{"formula": "NbSi4C5", "sg": "R3m", "xc": "LAK", "density of states within about 0.2 eV of the Fermi energy [states/eV per atom]": 0.289}
{"formula": "titanium tantalum molybdenum carbide (Ti2TaMoC3)", "sg": "No. 1", "xc": "PET-MAD-S 1.6 (machine-learned potential)", "energy measured from that of the P-1 ordering with an unlike-pair fraction of 80% [meV atom⁻¹]": -3.673}
{"formula": "silver hafnium nitride (AgHf2N3)", "sg": "No. 164", "xc": "LDA", "minimum optical phonon frequency ω_min at the Γ point (imaginary modes negative) [cm⁻¹]": -61.21}
{"formula": "barium strontium zinc bromide (Ba3SrZn3Br14)", "sg": "No. 157", "xc": "HSE06", "theoretical VBM–CBM gap [eV]": 4.1}
{"formula": "Cr-Pt-Zn compound CrPt12Zn3", "sg": "No. 123", "case": "-0.5% (001) biaxial strain", "xc": "HSE06", "theoretical VBM–CBM gap [eV]": 0.0}
{"formula": "SiCl4", "sg": "No. 217", "xc": "PET-OMat-S+D3(BJ) (machine-learned potential)", "cell volume per atom [A^3/atom]": 33}
{"formula": "Mg2ZnBN3", "sg": "No. 139", "xc": "PET-OMAD-S (machine-learned potential)", "bulk elastic modulus [GPa]": 123}
{"formula": "ordered W0.25Mo0.75Se0.75Te1.25", "sg": "No. 156", "case": "-1.5% (0001) biaxial strain", "xc": "HSE03", "theoretical lowest direct band-gap energy E_dir [eV]": 1.192}